Crystal	Space group	Case	Theory	Remark	Result
NiBa4SbO8	Cmmm, No. 65	-	DFT-r2SCAN	-	electron effective mass 1.51 electron masses
Ir4RuMn	P2/m, No. 10	-	DFT (LDA)	-	magnetic moment 0.20 μB per atom
GaInTe2	I222, No. 23	-	PET-MAD-S 1.6 (machine-learned potential)	-	volume 31.0 Å³ per atom
Al2CoFe	P4/mmm, No. 123	ordered P4/mmm structure with 67% unlike-atom pairs	RPA@PBEsol	doubtful: it includes the strain energy of another functional's geometry	energy relative to the P4/mmm order with 33% unlike pairs 7.010 meV/atom